Computed values

MgCu2 on CdZnTe2(001) by r²SCAN → areal energy density of the interface 0.50 J/m^2